Computed values

[r2SCAN] copper zinc aluminum selenide (Cu2ZnAlSe4) (I-42m), point defect Ga_Al, 1/4 substitution: density of states within about 0.4 eV of the Fermi level = 0.496 states/eV per atom
[HSE06+D3(BJ)] Sn2TiS2Se4 (P-3m1): calculated widest gap near the Fermi level = 0.609 eV, calculated gap between filled and empty levels = 0.609 eV
[OFR2] AlTi4C2S (P-6m2): density of states within about 0.4 eV of the Fermi level = 0.341 states/eV per atom
[HSE06] Ca-Ag-Au-Bi compound Ca4Ag2AuBi (R-3m): formation energy = -0.57 eV per atom
[HSE06] Ni-Ag-Al compound Ni4AgAl5 (P4/mmm), (101)-oriented surface, 11.3-Å-thick slab (remark: doubtful: it includes the strain energy of another functional's geometry): surface energy = 2.03 J/m²
[r2SCAN] tantalum titanium vanadium carbide (Ta3TiV2C6) (P3m1), neutral point defect Ti_Ta (site 1 of 3), 48 atoms per supercell: mean outward shift of the defect site's first shell of neighbours = -0.016 Å, largest shift of a host atom = 0.073 Å
[PBEsol] yttrium scandium indium nitride (YSc2In3N6) (Pmm2), neutral point defect V_In (site 3 of 3), 24 atoms per supercell (remark: doubtful): net spin moment of the cell = 0.191 μB, largest spin moment on one atom = 0.035 μB
[HSE06] Co-Pt-Cu compound CoPtCu (P4mm): magnetic moment = 0.72 μB per atom